With HISS, we obtain for interstitial Ga near the a-SiO2/a-InGaZnO4 interface (model 2) (0.5 Å into the amorphous InGaZnO4 from interface 2, bonded to 5 O at charge +3, bonded to 1 In + 3 O at charge +1, Fermi level at the VBM of amorphous InGaZnO4, against α-Ga) (remark: one site in one model; includes a wider rearrangement of the stack; the defect moves or rebonds away from this site; not converged with the cell's size; a hybrid's energy for a metal is a doubtful reference; not checked against measurements) a formation energy (charge +2) of -5.48 eV.
With r2SCAN molecular dynamics, we obtain for one impact of a neutral 5 eV F atom on adsorbate-free buckled-dimer Si(100)-p(2×2) surface (incident perpendicular to a 0 K slab, targeted 0.1 Å from the uppermost Si atom, undeflected path passing 0.10 Å from a top Si atom and 1.82 Å from one 1.4 Å below the top, depths positive below and negative above the uppermost host atom) (remark: one trajectory, not a mean) a distance from the projectile to its nearest atom (at 94.4 fs) of 3.43 Å, a distance from the projectile to its nearest atom (at 127.4 fs) of 2.78 Å, a distance from the projectile to its nearest atom (at 169.5 fs) of 1.73 Å, a distance from the projectile to its nearest atom (at 217.5 fs) of 1.56 Å, a distance from the projectile to its nearest atom (at 237.3 fs) of 1.84 Å and a distance from the projectile to its nearest atom (at 297.3 fs) of 1.59 Å.
Calculations on an Al atom (bonded to H and 2 C) of gaseous hydridodimethylaluminium (AlHMe2) (free molecule) with all-electron r2SCAN ΔSCF on r2SCAN+rVV10 geometries (remark: its lab check passed, but lacked some of these elements) yield a core-level Al 2p3/2 binding-energy shift (relative to Al bonded to 3 Cl in gaseous AlCl3) of -2.73 eV.
With DD-RSH-CAM, we obtain for cadmium at the lead position (CdPb) in B1 lead(II) sulfide a distance from the Cd atom to its nearest neighbour, S (charge 0) of 2.79 Å and a displacement of the Cd atom from the lattice site (charge 0) of 0.01 Å.
With harmonic transition-state theory on r2SCAN+rVV10//rev-vdW-DF2, we obtain for the reaction Si2H6* → SiH3SiH2* + H* on Si-terminated NiSi2(111) precovered with 1.7 PF3 per nm² (1.15 nm² cell) (remark: the same calculation in rev-vdW-DF2 missed its lab check on clean surfaces' barriers) a log10 of the forward rate constant in s⁻¹ (200 °C) of 6.8, a log10 of the forward rate constant in s⁻¹ (300 °C) of 7.7, a log10 of the forward rate constant in s⁻¹ (400 °C) of 8.3 and a log10 of the reaction probability per collision from the gas (300 °C, if the layer doesn't block it) of -4.2.
Calculations on an O atom (neighbours Ga at 1.86 Å (which has 4 O), Zn at 2.00 Å (4 O), Zn at 2.01 Å (2 O), Zn at 2.31 Å (4 O); 2.87 Å from the defect) at an O vacancy with one H 2.3 Å away (charge -1; as H on metal; the missing O was bonded to 1 Ga and 3 Zn; the metals nearest to the vacant site are Zn at 1.3 Å, Ga at 1.5 Å, Zn at 2.0 Å, Zn at 2.4 Å and Zn at 3.5 Å) in amorphous Ga-Zn oxide (Ga:Zn = 1:5) with HSE06 ΔSCF on r2SCAN geometries (remark: not checked against measurements; a learned potential made the glass; metals trap two of the electrons, and in HSE06 such forms are almost never as stable as charge +1; without the cell's charged background, about 0.2 eV higher per unit of positive charge) yield a core-level O 1s binding-energy shift (relative to its element's mean in the defect-free film) of 0.25 eV.
With r2SCAN+rVV10, we obtain for Br-substituted H/4H-SiC(0001) (one H atop each outermost Si, 6.1 H per nm² replaced) (0.98 nm² surface cell) (remark: on the hexagonally stacked one of this polytype's two terraces; this method missed its lab check on level shifts) a shift of the vacuum level from the unmodified surface (against the potential deep in the slab) of 0.48 eV.
Calculations on thermal ALD of Al3Ti on Al-terminated Al3Ti(110) from Ti(C6H6)2, then Al(N(CH3)2)3, then H2 (doses: 10 Pa for 2 s then 100 Pa for 10 s then 100 Pa for 10 s, with 5 s purges) with a mean-field microkinetic model on rev-vdW-DF2 (worse than guessing on published processes) (remark: this model missed its lab check; the model has no sink for the precursor's carbon, so any that stays limits growth; saturation is unsure, as dense layers rebuild the surface; no growth of Al3Ti, with solid AlN favoured; that may be false, as this functional puts deposition too far uphill) yield a net Al growth per cycle (300 °C) of 0.47 atoms/nm², a net Ti growth per cycle (300 °C) of 0.00 atoms/nm², a net Al growth per cycle (400 °C) of 0.33 atoms/nm² and a net Ti growth per cycle (400 °C) of 0.00 atoms/nm².